With r²SCAN-D4//ωB97X-D3(BJ), we obtain for the gas-phase dissociation CoCp(PMe3) → Co(PMe3) + Cp (remark: not checked against measurements; a ground state's spin is unsure) a bond dissociation energy (BDE) at 0 K of 3.99 eV.
With r2SCAN meta-GGA, we obtain for BAs (space group F-43m) doped with 5.7×10²⁰ cm⁻³ Ge occupying 1.56% of the As sublattice (neutral dopants arranged periodically, fixed undoped r2SCAN cell, without spin-orbit interaction) (remark: not checked against measurements) a M_rms·V_cell for dopant scattering of holes (q = 0.57 Å⁻¹, states 0.35 eV from E_v) of 33 eV Å³.
With r²SCAN+rVV10, we obtain for one F atom on free-standing graphene with a six-atom hole (one ring) whose 6 rim atoms are replaced by O (remark: r2SCAN+rVV10 missed the one such barrier measured; an electronic state is unsure) a penetration barrier through the sheet from the landing site of 1.79 eV, a saddle-point energy for passage through the sheet relative to the isolated atom of -0.62 eV, a permeation transition-state energy relative to ½ F2 of 0.22 eV and a transmission transition-state energy referenced to the adsorbed atom on the undefected layer of 0.89 eV.
Calculations on a polar o-phase (Pca21) HfO2 (001) film with 6 layers of metal ions and vacuum on both sides (polar axis along c, 1×2 supercell (52 Å²) with 2 OH⁻ adsorbed on the positive surface and 2 H⁺ on the negative, 1 Ce substituting for Hf in the positive surface's outermost cation layer) with r²SCAN+rVV10 (remark: not checked against measurements) yield a mean change on doping in the bond vectors of cation layer 1, counted from the polarization's positive face of 0.17 angstrom, a mean change on doping in the bond vectors of cation layer 2, counted from the polarization's positive face of 0.09 angstrom, a mean change on doping in the bond vectors of cation layer 3, counted from the polarization's positive face of 0.03 angstrom, a mean change on doping in the bond vectors of cation layer 4, counted from the polarization's positive face of 0.01 angstrom, a mean change on doping in the bond vectors of cation layer 5, counted from the polarization's positive face of 0.00 angstrom and a mean change on doping in the bond vectors of cation layer 6, counted from the polarization's positive face of 0.00 angstrom.
With r2SCAN meta-GGA, we obtain for scandium at the coincidence-lattice interface of molybdenum (110) with the nitrogen-terminated (111) face of TiN (solute coverage 1 atom per 0.98 nm², 14:13 coincidence cell, 0.8° rotation, TiN strained 0.2% and -2.7%) (remark: not checked against measurements; an idealized interface, with no sites tried inside the TiN; the fracture surfaces are metastable) a solute free-surface segregation energy, Mo fracture surface vs bulk Mo substitutional site (negative if favourable) of -1.50 eV.
Calculations on a Zr atom (bonded to 6 O at 2.08 to 2.40 Å and 1 N at 2.10 Å; bonded to the added N; 2.7 Å into the orthorhombic Hf0.5Zr0.5O2 from the electrode's outer plane that the polarization points away from) at N on O's site (1.3 Å outside the electrode's outer plane that the polarization points away from) in a stack of orthorhombic-phase Hf0.5Zr0.5O2 with TiN(111) top and bottom electrodes and 5.6 O atoms added per nm² with r2SCAN meta-GGA (remark: one small model of the interface; the oxide has a head-to-head domain wall) yield a q_Bader(Zr) in the ground state of 2.58 e and a number of electrons gained by the core-ionized atom in bands within ~1 eV of E_F of 0.91.
With r²SCAN on HSE06 geometries, we obtain for the Nb–N complex (Nb(Hf)–N(O)) in monoclinic hafnium(IV) oxide (charge +1, spin 1/2, on the O site with 3 Hf at a mean 2.08 Å, about C1 symmetry, nucleus: Nb with 6 O at 1.92 to 2.20 Å and 1 N at 2.01 Å, part of the defect, 2.01 Å from the atom with the most spin) (remark: transition-metal guests' couplings missed their lab check; this charge is never the stable one; in a test radical the isotropic part was over 25% off the all-electron value) an isotropic hyperfine parameter a(⁹³Nb) of -51.6 MHz and an anisotropic hyperfine constant b of ⁹³Nb (A∥ = a + 2b) of -2.73 MHz.
With rev-vdW-DF2, we obtain for a layer of adsorbed NH2 on the Al/Cu-terminated (001) facet of η2-CuAl (lattice axes ordered b < c < a) (surface cell area 1.23 nm²) (remark: not checked against measurements; at best metastable in rev-vdW-DF2; may be far too high, as forms that rebuild the surface were set aside) a mean formation energy per adsorbate at 12.2 per nm², against NH3(g) and H2(g) of -0.46 eV.
With rev-vdW-DF2, we obtain for the reaction Co(CH2CHCH2)(CO)3(g) + 2 SiH3N(CH3)2(g) → CoSi2(s) + 5/2 C2H2(g) + 2 HCN(g) + 3 CO(g) + 8 H2(g) (remark: this method missed its lab check, putting depositions too far uphill) an E_elec(products) − E_elec(reactants) of 11.85 eV, a ΔG at 200 °C with each gas at 1 bar of 2.33 eV, a ΔG at 300 °C with each gas at 1 bar of 0.69 eV and a ΔG at 400 °C with each gas at 1 bar of -0.96 eV.
Calculations on In on the Cd site in cubic cadmium(II) telluride (μ_i = μ_i(pure element) for every species) with HSE06 hybrid DFT (remark: not checked against measurements) yield a formation energy with the Fermi level at midgap of 0.19 eV, a preferred defect charge q with the electron chemical potential at mid-gap of 1 e and a formation energy at the VBM for charge state +1 of -0.59 eV.
Calculations on gaseous BCl2(iPr-amd) (name: dichloro(N,N'-diisopropylacetamidinato)borane) with binary-encounter-Bethe (BEB) theory on Hartree-Fock orbitals with an ωB97M-V threshold (remark: not checked against measurements) yield a total electron impact ionisation cross-section at 10 eV of 0.265 Å², a total electron impact ionisation cross-section at 12 eV of 0.892 Å², a total electron impact ionisation cross-section at 15 eV of 3.37 Å², a total electron impact ionisation cross-section at 20 eV of 10.0 Å², a total electron impact ionisation cross-section at 30 eV of 20.2 Å² and a total electron impact ionisation cross-section at 50 eV of 29.1 Å².
Calculations on C on Ge's site next to N on Ge's site in diamond-cubic Ge (Fd-3m) (net spin 1 μB at charge -2 and 0 μB at charge -3) with HSE06 hybrid DFT (remark: it has rearranged away from the named sites; one charge is never the lowest (negative U); depends on the cell's size) yield a (3-/2-) thermodynamic transition level above the valence band edge of 0.62 eV and a (3-/2-) thermodynamic transition level below the conduction band edge of 0.17 eV.
Calculations on an O atom (bonded to 4 In; 3.57 Å from the defect) at two interstitial H from a split H2 (charge 0; as one H on metal and a hydroxyl; the metals nearest to either H are In at 1.8 Å, Zn at 2.3 Å, Zn at 2.4 Å, In at 2.8 Å and In at 2.8 Å) in amorphous indium zinc oxide with an atomic In:Zn ratio of 5:1 with HSE06 on r²SCAN geometries (remark: such values missed their lab check; a learned potential made the glass) yield an oxygen-17 quadrupolar coupling C_Q of 3.57 MHz.
With HISS, we obtain for an N vacancy in the near-interface region of Si3N4 on polar-face GaN (interface 1, GaN (0001) (Ga face)/amorphous Si3N4, d = 1.2 Å into the Si3N4) (remark: one site in one model; a metastable level in HSE06; the same calculation in HSE06 missed its lab check) an ε(+3/+2) − E_VBM, GaN of 1.60 eV.
Calculations on a surface O atom (bonded to 2 Si, and to Zr of the adsorbate; 0.6 Å below the adsorbate-free surface's top heavy atom) beside intact adsorbed Zr(NEtMe)4 on dried amorphous SiO2 surface with strained, exposed Si and a free OH density of 1.4 nm⁻² (coverage = 0.69/nm2) with PBEsol ΔSCF on r²SCAN+rVV10 geometries (remark: its lab check passed, but had no case like this; one small patch, and a learned potential made the glass; the surface is metastable, as it has a lower form; at best metastable, as a reacted form is lower) yield a binding energy E_b of the oxygen 1s level with respect to the vacuum level of the surface without adsorbates (calibrated to one measured line) of 537.02 eV and an O 1s CLS relative to the substrate component of -1.15 eV.
Calculations on an ordered monolayer of the phosphonic acid C6H2F5O3P (R-PO(OH)2 → RPO3H* + ½ H2, R = pentafluorophenyl) on bare TiN(100) (3.74 molecules per nm², 2 per cell) with r²SCAN+rVV10 on rev-vdW-DF2 geometries (remark: this kind of calculation missed its lab check; such changes were mostly too negative) yield a work function change upon coating of 1.84 eV.
With r²SCAN ΔSCF, we obtain for a Ga atom (neighbours O at 1.81, 1.82, 1.86 and 1.87 Å; nearest metal Zn at 2.91 Å) in amorphous gallium zinc oxide with an atomic Ga:Zn ratio of 1:5 (sample 6, generated by quenching, no defect introduced) (remark: not checked against measurements; a learned potential made the glass) a Ga 2p binding energy relative to the average for gallium in the defect-free film of -0.14 eV.
With RPBE ΔSCF on r²SCAN+rVV10 geometries, we obtain for a C atom (bonded to H, 2 C and Ru; one of 6 alike) of intact adsorbed Ru(EtCp)2 on bare cubic TaN(100), distorted (coverage 0.65 per nm²) (remark: its lab check passed, but had no case like this; the thin slab distorts; the surface is metastable, as it has a lower form; a lower magnetic state wasn't used; partly dissociated, with a bond stretched by over 18%; the slab is probably too thin, so it may be 0.4 eV off; a bond of the surface opens; a charge-transfer final state, so the main line may lie higher) a binding energy of the C 1s photoemission line (zero at the Fermi level, calibrated using one measured line) of 284.57 eV.
With DD-PBE0, we obtain for interstitial H in amorphous In-Sn-Zn oxide (In:Sn:Zn = 4:1:1) (mean over sites) (remark: a learned potential made the glass; not checked against measurements) a lowest single-step proton hopping barrier between O atoms, charge state +1 of 0.58 eV.
Calculations on one additional Co atom in a densified amorphous SiO2 network (most stable site in each amorphous cell, cell-averaged) with HSE06 on r²SCAN geometries (remark: not checked against measurements; the glass is a bond-switching model; charge or spin leaves the guest in some cells; an electronic state is unsure; inside a band) yield a (2+/3+) thermodynamic transition level above the valence band edge of -0.77 eV.
With r2SCAN meta-GGA, we obtain for Sn on Zn's site in zinc-blende ZnS (F-43m) (charge 0) an average Bader charge of 4 S atoms 2.7 Å from the defect center of -0.96 e, an average Bader charge of 3 Zn atoms 3.6 Å from the defect center of 0.94 e, an average Bader charge of 6 Zn atoms 4.0 Å from the defect center of 0.94 e, an average Bader charge of 3 Zn atoms 4.1 Å from the defect center of 0.94 e and an average Bader charge of 3 S atoms 4.1 Å from the defect center of -0.94 e.
Calculations on Cu on the Ge site in rutile germanium(IV) oxide (P42/mnm) (charge +1, spin 2, about C2v symmetry, nucleus: O with 2 Ge at 1.86 Å and 1 Cu at 1.94 Å, 1.94 Å from the atom with the most spin, mean of 2 alike) with r²SCAN on HSE06 geometries (remark: not a gapped ground state in this method) yield a ¹⁷O C_Q of 7.72 MHz and a Voronoi spin population of the atom of 0.160 electrons.
Calculations on the protolytic elimination of CH4 from In(CH3)2F + HF to form In(CH3)F2 in the gas phase with transition-state theory with Eckart tunneling on ωB97M-V//ωB97X-D3(BJ) (remark: this method missed its lab check on rates) yield a log10 of the high-pressure-limit rate constant (cm³ molecule⁻¹ s⁻¹) at 100 °C of -17.1, a log10 of the high-pressure-limit rate constant (cm³ molecule⁻¹ s⁻¹) at 200 °C of -16.2, a log10 of the high-pressure-limit rate constant (cm³ molecule⁻¹ s⁻¹) at 300 °C of -15.6 and a log10 of the high-pressure-limit rate constant (cm³ molecule⁻¹ s⁻¹) at 400 °C of -15.1.
Calculations on an O atom (bonded to 1 In and 2 Ga at 1.85 to 2.09 Å) in amorphous oxide with a metal composition of In:Ga:Zn = 3:2:1 (sample 8, generated by quenching, no defect introduced) with r²SCAN with semicore states (remark: such values missed their lab check; a learned potential made the glass) yield an oxygen-17 quadrupolar coupling C_Q of 4.79 MHz.